According to r2SCAN meta-GGA, Cl at the coincidence heterointerface of Rh(111) on Si-terminated 3C-SiC(111) (one solute atom per 0.75 nm², matched at 4:3 surface cells, rotated by 30°, SiC strained by 0.7% and 0.7%) (remark: not checked against measurements; an idealized interface, with no sites tried inside the SiC; the conductor would break within itself first) has a ΔE_seg (free surface) for a solute moving from a bulk Rh substitutional site onto the Rh fracture surface, negative if bound of -4.98 eV.

According to r2SCAN meta-GGA, W at the Rh(111)/TiN(111) coincidence interface with Ti-terminated TiN (one solute atom per 1.00 nm², matched at 16:13 surface cells, rotated by 13.9°, TiN strained by -0.4% and -0.4%) (remark: not checked against measurements; an idealized interface, with no sites tried inside the TiN; the conductor would break within itself first) has a ΔE_seg (free surface) for a solute moving from a bulk Rh substitutional site onto the Rh fracture surface, negative if bound of -0.32 eV.

According to r2SCAN meta-GGA, Si solute atom in the Σ7 (321)/[-111] symmetric tilt GB in face-centred cubic Rh (one solute atom per 0.81 nm²) (remark: not checked against measurements; the host has moments that may be an artifact) has a segregation energy to the free surface, referenced to a substitutional solute in bulk Rh, most favourable site on either fracture surface (negative favours segregation) of -1.11 eV.

According to r2SCAN meta-GGA, Si at the Rh(111)/TaN(0001) coincidence interface with N-terminated WC-type TaN (one solute atom per 1.00 nm², matched at 16:13 surface cells, rotated by 13.9°, TaN strained by 1.5% and 1.5%) (remark: not checked against measurements; an idealized interface, with no sites tried inside the TaN; the host has moments that may be an artifact; the fracture surfaces are metastable) has a ΔE_seg (free surface) for a solute moving from a bulk Rh substitutional site onto the Rh fracture surface, negative if bound of -0.61 eV.

At the r2SCAN meta-GGA level, interfacial Cl in coherently matched Rh(111)/Ru(0001) (one solute atom per 0.75 nm², matched at 1:1 surface cells, rotated by 0°, Ru strained by -0.6% and -0.6%) (remark: not checked against measurements; an idealized interface, with no sites tried inside the Ru; the host has moments that may be an artifact; the conductor would break within itself first) shows a ΔE_seg (free surface) for a solute moving from a bulk Rh substitutional site onto the Rh fracture surface, negative if bound of -4.99 eV.